Simulation summary

r2SCAN+rVV10 predicts that a neutral Se-on-Mo antisite (site 2 of 3) in TaMo3Se7Te (space group P3m1) (36-atom cell) has a density of states within about 0.4 eV of the Fermi energy of 0.308 states/eV per atom. PBEsol gives ScPdGe (space group P31m) a density of states within about 0.4 eV of the Fermi energy of 0.551 states/eV per atom. PBEsol predicts that ordered CaMg0.5Zn1.5 (space group No. 166) has a density of states within about 0.4 eV of the Fermi energy of 0.588 states/eV per atom. HSE06+D3(BJ) gives NbTi2Mo2S10 (space group Cm) a density of states within about 0.4 eV of the Fermi energy of 0.298 states/eV per atom. r2SCAN predicts that a neutral Pt vacancy (next to 12 Mo) in WMo8Pt3 (space group P2/m) (24-atom cell) has a density of states within about 0.4 eV of the Fermi energy of 0.861 states/eV per atom. BEEF-vdW gives the neutral V_Ca defect in Ca2Ir3Si (space group No. 166) (24-atom cell) a density of states within about 0.4 eV of the Fermi energy of 0.775 states/eV per atom. r2SCAN+D3(BJ) predicts that the neutral V_In defect (site 1 of 5) in In5AlN5As (space group No. 1) (24-atom cell) (remark: doubtful: a missing or small moment may come from starting with too little spin, or none) has a density of states within about 0.4 eV of the Fermi energy of 0.228 states/eV per atom. r2SCAN predicts that the Ge_C defect (site 3 of 3) in Y4C5 (space group No. 55) (1 in 20) has a density of states within about 0.4 eV of the Fermi energy of 0.298 states/eV per atom. r2SCAN gives the Al_Sn defect in ordered Sn0.25Ge0.75 (space group No. 166) (1 in 8) a density of states within about 0.4 eV of the Fermi energy of 0.118 states/eV per atom. r2SCAN predicts that the neutral V_Se defect (next to 4 Ni) in Ni5GaSe8 (space group No. 119) (28-atom cell) has a density of states within about 0.4 eV of the Fermi energy of 0.621 states/eV per atom. AM05 predicts that the As_Ir defect in L12 VIr3 (4.17% As) has a density of states within about 0.4 eV of the Fermi energy of 0.773 states/eV per atom. PBEsol gives cubic TiF3 a density of states within about 0.4 eV of the Fermi energy of 0.556 states/eV per atom, a spin polarisation of the electronic states near the Fermi level of 88.67 % and a largest on-site spin moment of 0.771 μ_B.